| Formula | Space group | Method | Result |
|---|---|---|---|
| AsSCl | P21/c | r2SCAN+rVV10 | m_e* 0.87 m₀ |
| La2CuAu | P21/m | r²SCAN | reflectance at 450 nm 41 %; reflectance at 550 nm 59 %; reflectance at 633 nm 64 %; reflectance at 650 nm 64 % |
| YPtSi | P-6m2, #187 | r²SCAN | reflectance at 450 nm 45 %; reflectance at 550 nm 59 %; reflectance at 633 nm 62 %; reflectance at 650 nm 61 % |
| Cu6ZnIn | P-6m2, #187 | r²SCAN | optical dielectric constant (real part, 633 nm) -17; imaginary part of the dielectric function at 633 nm 5.3 |
| PbSbF7 | P-1, #2 | r2SCAN+rVV10 | hole effective mass at 24° from the a* axis 3.3 m₀; hole mass along an axis tilted 3° from [1−1−1] 4.2 m₀; hole mass along an axis tilted 2° from [01−1] 22 m₀ |
| Ba5In4Te4S7 | Imm2, #44 | r2SCAN+rVV10 shifted to the HSE06 gap | calculated onset energy in excess of the band gap E_g 0.37 eV; direct absorption edge (α = 10 μm⁻¹) 3.21 eV; direct-transition absorption coefficient α(589 nm) 0.32 per μm; ideal solar conversion efficiency of a 0.5 micron thick PV cell without phonon-assisted absorption 15.0 % |
| LaOs2Si2 | I4/mmm, #139 | r²SCAN | interband ε_2 at 3 eV 10; interband ε_2 at 5 eV 10 |
| K2Np3O8(SeO3)2 | P-1, #2 | r2SCAN shifted to the HSE06 gap | n (λ = 589 nm, E at 4° to c) 1.81; index of refraction at 45° to the b-axis for a wavelength of 589 nm 1.90; RI at 589 nm (vibration direction 28° from a) 1.93 |